First-principles data

Calculations on an O atom (bonded to 1 In and 2 Ga at 1.87 to 2.29 Å) in reduced-density amorphous InGaZnO4 (ρ = 4.75 g cm⁻³) (non-defective cell, melt-quench realization 7) with HSE06 on r²SCAN geometries (remark: such values missed their lab check; a learned potential made the glass) yield a ¹⁷O QCC (C_Q) of 5.53 MHz.